Compound & Case & Method & Remark & Result \\
\hline
bare Si(100), with buckled dimers (p(2×2)) & etch step PF3(g) → F (on 1 Si) + PF2 (on 1 Si) (PF3 breaking its P-F bond), 1.18 nm² cell & HSE06-D3(BJ)//r2SCAN+rVV10 & its electronic state is in doubt; its k-points omit Γ, so the gap may be too wide & calculated band gap of the thin slab with adsorbed products, including surface states 0.53 eV \\
α-quartz SiO$_2$(0001) slab at a geminal hydroxyl coverage of 9.7 OH/nm² & etch step (*O)2SiCl2 + HF(g) → (*O)SiCl2F + *OH (HF breaking the Si-O back bond), 1.44 nm² surface cell & r2SCAN+rVV10 & - & calculated thin-slab bandgap (before the etch step, surface states included) 6.25 eV; calculated band gap of the thin slab at the transition state, including surface states 6.10 eV; calculated band gap of the thin slab with adsorbed products, including surface states 6.20 eV \\
β-Si$_3$N$_4$(0001) with surface group densities of 6.0 nm⁻² for NH$_2$ and 6.0 nm⁻² for NH & etch step (*N)2(*NH)Hf(NH2) + HF(g) + H2O(g) → (*N)2(*NH)HfF + H2O(g) + NH3(g) (HF replacing NH2, with H2O as the proton's relay; Hf in place of the reacting Si atom; the site also has a dative bond to *NH), 1.50 nm² surface cell & r2SCAN+rVV10 & - & calculated thin-slab bandgap (before the etch step, surface states included) 3.64 eV; calculated E$_g$ (thin slab with surface states, after the step, any gaseous product desorbed) 3.82 eV \\
H-terminated Ge(100)-(2×1) (one H per dimer atom) & etch step (*Ge)GeF3 + HF(g) + HF(g) → *GeH + GeF4(g) + HF(g) (HF breaking the last Ge-Ge back bond, with a second HF as the proton's relay; once the site has reacted with 2 HF), 1.28 nm² surface cell & HSE06-D3(BJ)//r2SCAN+rVV10 & its k-points omit Γ, so the gap may be too wide & calculated thin-slab bandgap (before the etch step, surface states included) 1.85 eV; HOMO level of the slab before the etch step (E$_{vac}$ = 0) -5.67 eV; lowest unoccupied level of the slab relative to the vacuum level before reaction -3.82 eV \\
H-covered diamond(111) & neutral Sn atom on C's site, 0.88 nm² supercell & HSE06-D3(BJ)//r2SCAN+rVV10 & includes a rearrangement of the surface; its k-points omit Γ, so the gap may be too wide & calculated gap of the thin slab with its surface states (with Sn in the top atomic layer) 3.01 eV; highest occupied level of the slab (with Sn in the top atomic layer, relative to vacuum) -3.67 eV; lowest unoccupied level of the slab (with Sn in the top atomic layer, relative to vacuum) -0.66 eV; calculated gap of the thin slab with its surface states (with Sn in the second atomic layer) 3.28 eV; highest occupied level of the slab (with Sn in the second atomic layer, relative to vacuum) -3.86 eV; lowest unoccupied level of the slab (with Sn in the second atomic layer, relative to vacuum) -0.58 eV \\
(2×1)-reconstructed Si$_{0.5}$Ge$_{0.5}$(100) surface with each dimer atom terminated by one hydrogen atom & etch step (*GeH)(*Si)2SiF + HF(g) → (*Si)2SiF2 + *GeH2 (HF breaking the Si-Ge dimer bond), Si site, nearest neighbors before the step: F 1.62 Å, Si 2.35 Å, Si 2.36 Å, Ge 2.46 Å, bond broken: 2.46 Å, cell area: 1.22 nm² & HSE06-D3(BJ)//r2SCAN+rVV10 & its k-points omit Γ, so the gap may be too wide; one random arrangement of the alloy & calculated thin-slab bandgap (before the etch step, surface states included) 2.00 eV; HOMO level of the slab before the etch step (E$_{vac}$ = 0) -5.45 eV; lowest unoccupied level of the slab relative to the vacuum level before reaction -3.45 eV; calculated band gap of the thin slab at the transition state, including surface states 1.97 eV; calculated band gap of the thin slab with adsorbed products, including surface states 2.11 eV \\